First-principles data

crystal  system  functional  remark  result
reaction Mo(CH2CHCH2)Cp(CO)2* → Mo(CH2CHCH2)Cp(CO)* + CO* on Mo(110) precovered with 1.1 (Cp) per nm²  simulation cell of 1.75 nm² in the surface plane  harmonic transition-state theory on optB88-vdW//rev-vdW-DF2  the same calculation in rev-vdW-DF2 missed its lab check on clean surfaces' barriers; may be too fast, as any rise to the separated fragments isn't counted  decadic logarithm of the reactive sticking coefficient at 300 °C in the absence of blocking by the layer 0.0
amorphous Ga2O3  Ga atom (neighbours O at 1.89, 1.92, 2.09 and 2.09 Å; nearest metal Ga at 3.05 Å; 1.76 Å from the defect) with the most spin in its sphere at an O vacancy holding one H (charge 0; as H on metal; the missing O was bonded to 3 Ga; nearest metals Ga at 1.8 Å, Ga at 1.8 Å, Ga at 2.5 Å, Ga at 3.1 Å and Ga at 3.4 Å)  r2SCAN meta-GGA  a learned potential made the glass; this form is never the stable one in HSE06  atomic s spin population ρ_s in the PAW sphere 0.137 electrons; p contribution to the atom's net spin in its projector augmented-wave (PAW) sphere 0.095 electrons; d spin density integrated over the atom's PAW sphere 0.005 electrons
gaseous CH3N(CH3)CHO  10 Pa in N₂ carrier gas at 100 Pa  unimolecular rate theory on r²SCAN-D4//PBE0-D3(BJ)  the same calculation in ωB97M-V missed its lab check on main-group rates; faster routes may be missing  base-10 logarithm of the total one-step unimolecular dissociation rate in s⁻¹ at 100 °C -31.8; base-10 logarithm of the total one-step unimolecular dissociation rate in s⁻¹ at 200 °C -22.1; base-10 logarithm of the total one-step unimolecular dissociation rate in s⁻¹ at 300 °C -15.7; base-10 logarithm of the total one-step unimolecular dissociation rate in s⁻¹ at 400 °C -11.1; temperature for a total one-step unimolecular decomposition rate of 0.01 s⁻¹ 725 °C
clean (110)-oriented NiAl surface  C atom (bonded to 3 H and Al; one of 2 alike) of intact adsorbed AlMe2(OiPr), 1.08 nm⁻² coverage  r²SCAN ΔSCF on r²SCAN+rVV10 geometries  its lab check passed, but had no case like this  carbon 1s electron binding energy below the Fermi level after calibration against a single experimental peak 282.87 eV